DFT results

ωB97M-V//ωB97X-D3(BJ) predicts that gaseous ZnCp⁺ (cation of: (cyclopentadienyl)zinc) has a spin multiplicity of the lowest electronic state of 1.
ωB97M-V//ωB97X-D3(BJ) predicts that gaseous La(SH)2⁻ (anion of: bis(sulfanyl)lanthanum) (remark: a ground state's spin is unsure) has a spin multiplicity of the lowest electronic state of 1.
ωB97M-V//ωB97X-D3(BJ) gives gaseous Mo(NtBu)(OH)2 (name: (tert-butylimido)dihydroxomolybdenum) (remark: a ground state's spin is unsure) a spin multiplicity of the lowest electronic state of 1.
ωB97M-V//ωB97X-D3(BJ) predicts that gaseous IrCp(C2H4)⁺ (cation of: (cyclopentadienyl)(ethylene)iridium) has a spin multiplicity of the lowest electronic state of 2.
ωB97M-V//ωB97X-D3(BJ) predicts that gaseous Ir(acac)(cod)⁻ (anion of: (acetylacetonato)(1,5-cyclooctadiene)iridium) has a spin multiplicity of the lowest electronic state of 2.
ωB97M-V//ωB97X-D3(BJ) predicts that gaseous GeH(NH2) (name: amidohydridogermanium) has a spin multiplicity of the lowest electronic state of 1.
ωB97M-V//ωB97X-D3(BJ) predicts that gaseous CoH⁺ (cation of: cobalt monohydride) has a spin multiplicity of the lowest electronic state of 4.
ωB97M-V//ωB97X-D3(BJ) gives gaseous RuMe(CO)2⁻ (anion of: dicarbonyl(methyl)ruthenium) a spin multiplicity of the lowest electronic state of 1.
ωB97M-V//ωB97X-D3(BJ) gives gaseous IrO2Br2⁺ (cation of: dibromodioxoiridium) a spin multiplicity of the lowest electronic state of 1.
ωB97M-V//ωB97X-D3(BJ) predicts that gaseous Mo(OSiH2OSiH2OSiH2OSiH2Cl)Cl4 has a spin multiplicity M of the ground electronic state of 2.
ωB97M-V//ωB97X-D3(BJ) gives gaseous Sb(OMe) (name: methoxoantimony) a spin multiplicity of the lowest electronic state of 3.
ωB97M-V//ωB97X-D3(BJ) gives gaseous Ta(NtBu)(NH2)⁻ (anion of: amido(tert-butylimido)tantalum) a spin multiplicity of the lowest electronic state of 2.